{"compound": "orthorhombic Ag2CaTeS4", "space_group": "Imma, No. 74", "method": "r²SCAN", "formation energy from the elements [eV per atom]": -0.6}
{"compound": "rhombohedral Zn-Ga compound Zn7Ga6", "space_group": "R-3m, No. 166", "method": "r²SCAN", "formation energy from the elements [eV per atom]": 0.1}
{"compound": "tetragonal Zr-Mn-Rh compound Zr4MnRh3", "space_group": "P4/mmm, No. 123", "method": "r²SCAN", "formation energy from the elements [eV per atom]": -0.6}
{"compound": "tetragonal magnesium platinum arsenide (MgPt5As)", "space_group": "P4/mmm, No. 123", "method": "r²SCAN", "formation energy from the elements [eV per atom]": -0.5}
{"compound": "ScCuZn", "space_group": "P-62m", "method": "r²SCAN", "formation energy from the elements [eV per atom]": -0.3}
{"compound": "triclinic bismuth cadmium fluoride (Bi2CdF12)", "space_group": "P-1, No. 2", "method": "r2SCAN+rVV10", "formation energy from the elements [eV per atom]": -2.1}
{"compound": "orthorhombic rubidium gold chloride (Rb2AuCl)", "space_group": "Cmcm, No. 63", "method": "r2SCAN+rVV10", "formation energy from the elements [eV per atom]": -1.3}
{"compound": "ZrMnIr", "space_group": "Imma", "method": "r²SCAN", "formation energy from the elements [eV per atom]": -0.7}
{"compound": "trigonal lanthanum actinium nickel antimonide (LaAcNi2Sb2)", "space_group": "P-3m1, No. 164", "method": "r²SCAN", "formation energy from the elements [eV per atom]": -0.9}
{"compound": "rhombohedral rubidium promethium holmium sulfide (Rb4Pm3HoS8)", "space_group": "R-3m, No. 166", "method": "r2SCAN+rVV10", "formation energy from the elements [eV per atom]": -2.2}
{"compound": "tetragonal Ca-Y-Zn compound CaY2Zn3", "space_group": "P4/mmm, No. 123", "method": "r²SCAN", "formation energy from the elements [eV per atom]": -0.3}
{"compound": "hexagonal Mg-Ga compound MgGa2", "space_group": "P6/mmm, No. 191", "method": "r²SCAN", "formation energy from the elements [eV per atom]": -0.1, "experiment": "MgGa2 (phase not stated): formation enthalpy -34.2 kJ/mol, or -0.11815 eV/atom (referred to solid Mg and solid Ga)"}
{"compound": "cubic platinum antimonide (Pt7Sb)", "space_group": "Fm-3m, No. 225", "method": "r²SCAN", "formation energy from the elements [eV per atom]": -0.1}
{"compound": "hexagonal zirconium iridium silicide (ZrIr6Si4)", "space_group": "P-6m2, No. 187", "method": "r²SCAN", "formation energy from the elements [eV per atom]": -0.8}
{"compound": "monoclinic Fe-Co-Pt compound FeCo3Pt", "space_group": "P2_1/m, No. 11", "method": "r²SCAN", "formation energy from the elements [eV per atom]": -0.1}
{"compound": "orthorhombic Ta-Nb-Rh compound TaNb6Rh", "space_group": "Amm2, No. 38", "method": "r²SCAN", "formation energy from the elements [eV per atom]": -0.2}